r²SCAN+rVV10 with HSE06 band edges gives C2/m Ni3Sn4(001) on Fm-3m CaS(100) (remark: this method failed a lab check: a barrier's change between two metals on one substrate) a Schottky barrier to the conduction band of 1.03 eV and a Schottky barrier to the valence band of 2.36 eV.
r²SCAN+rVV10 with HSE06 band edges predicts that Fm-3m BaO(100) on I4/mcm SrS2(001) has a VBO (BaO relative to SrS2) of 1.24 eV and a CBO (BaO relative to SrS2) of 2.09 eV.
r²SCAN predicts that LiPaN2 in P2/m has a mass per unit volume of 7.43 g/cm^3, an E_hull (compound itself excluded from the hull) of 152 meV/atom and a cohesive energy (E_coh) of 5.81 eV atom⁻¹.
r²SCAN predicts that a-HfO2 with a CuTi overlayer (remark: a learned potential made the glass; this method failed a lab check: effective work function on HfO₂) has a Φm,eff of 3.70 eV.